DFT results

| formula | symmetry | system | theory | remark | result |
|---|---|---|---|---|---|
| Ni4PdSn | P-1 | - | PBEsol | - | density of states within about 0.4 eV of the Fermi level 1.401 states/eV per atom |
| ZnGaAlO4 | Imma | - | PBEsol | - | mean electronic relative permittivity 3.810; long-wavelength refractive index (mean over directions) 1.952 |
| NbW2Mo | - | film, in (010) orientation,, about 9 Å thick (on the ordered crystal's own axes), with Ta for the outermost Mo | PBEsol | - | mean distance to the nearest neighbour 2.694 Å; height between the outermost atoms 6.766 Å; distance from a replaced site to the nearest atom of the rest of the film 2.758 Å |
| YZr4N4 | I4/m | C substituting for N, 1 in 16 | r2SCAN+D3(BJ) | doubtful: it includes the strain energy of another functional's geometry | substitution energy 1.69 eV |
| InGaSe3 | Cc | neutral Se vacancy (next to 1 Ga and 1 In), 30-atom cell | HSE06 | - | calculated widest gap near the Fermi level 2.139 eV; calculated gap between filled and empty levels 2.139 eV |
| Mg4Co | C2/c | Mn on the Co site (MnCo), 1 in 6 | LDA | - | density of states within about 0.4 eV of the Fermi level 0.638 states/eV per atom; spin polarisation near the Fermi level -32.95 %; net spin moment of the cell 7.066 μB; largest spin moment on one atom 3.020 μB |
| LaAg2Al2 | P4/nmm | (100) facet, 11.0 Å film | r2SCAN | - | density of states within about 0.2 eV of the Fermi level 0.666 states/eV per atom |
| YSc3In2N6 | P-3m1 | Pb on the In site (PbIn), 1 in 8 | r2SCAN | - | substitution energy 2.89 eV |